First-principles data

Crystal	System	Theory	Remark	Result
β-Si3N4(0001) with surface densities of 6.0 NH2/nm² and 6.0 NH/nm²	etch step (*N)2(*NH)Si(NH2) + HF(g) → (*N)(*NH)SiF(NH2) + *NH (HF breaking the Si-N back bond (to *N)), 1.50 nm² cell	ωB97M-V//r2SCAN+rVV10 with a CCSD(T) cluster correction	not checked against measurements	adsorption energy before reaction (negative if bound) -0.64 eV
CH2N/NiAl(110) with mixed Al/Ni termination	-	rev-vdW-DF2	-	shortest bond from adsorbate C to surface Ni 2.09 Å; shortest bond from adsorbate N to surface Al 1.94 Å; shortest bond from adsorbate N to surface Ni 1.98 Å; C-H bond length within the adsorbate 1.10 Å; C-N bond length within the adsorbate 1.36 Å